BaAg2SiSe2S2 (Fmm2) / MS1 / formation energy -0.88 eV per atom
Ni₂PtAg₃Bi₆ (R3̄, No. 148), ε_biax = +1% in the (0001) plane, all other strains zero / OFR2 / density of states within about 0.4 eV of the Fermi level 0.415 states/eV per atom
WPd₄ (I4/m, No. 87) / r²SCAN / density 13.68 g/cm³ / mean distance to the nearest neighbour 2.714 Å / lattice constant a 6.215 Å / lattice constant c 3.831 Å / mean distance from the Pd site to its 12 nearest neighbours 2.760 Å
GaInNAs (Pmn2₁, No. 31), -1% equibiaxial strain in (001) / GGA-PBEsol / lowest optical phonon at the zone centre (negative if imaginary) 66.75 cm⁻¹
MgCu2Zn3 (P6/mmm) / PET-OMAD-S (machine-learned potential) / formation energy -0.11 eV per atom
YAgTe₂ (Pmm2, No. 25) / r²SCAN / volume 29.1 Å³ per atom
Ga₄Se₃S₂ (C2/m, No. 12) / BEEF-vdW / formation energy -0.44 eV per atom
BaO (F4̄3m, No. 216) / HSE / theoretical smallest direct gap 4.935 eV [lab value: BaO (NaCl type, Fm-3m): smallest direct gap 3.98 eV (single crystal, 2 K, direct gap at X point)]
ZrN (P6̄2m, No. 189), +1.2% equibiaxial strain in (0001) / r²SCAN / strain normal to the (0001) plane -0.582 %
InGa3Sb4 (Pm) / MACE-MPA-0+D3(BJ) (machine-learned potential) / formation energy -0.09 eV per atom
Au₃Ag₂ (C2/m, No. 12) / SevenNet-l3i5 (machine-learned potential) / volume 18.1 Å³ per atom
K₂TaSCl₅ (I4mm, No. 107), fixed Rb₂TaSCl₅ cell / r²SCAN / lowest optical phonon at the zone centre (negative if imaginary) -41.45 cm⁻¹ / mean electronic relative permittivity 3.014 / long-wavelength refractive index (mean over directions) 1.736 / birefringence (extraordinary less ordinary index) 0.070